First-principles data

With rev-vdW-DF2, we obtain for the band of the Si-H stretch of SiH bonded to three Si (one mode per cell) at the reacting site before the step Si-H* + HfCl4 → Si-HfCl3* + HCl on Si(100)-(2×1)-H phase with all dimers doubly occupied as H–Si–Si–H (supercell cross-section 1.2 nm²) (remark: not checked against measurements) an I_IR per cell (E ⊥ surface) of 17 km/mol.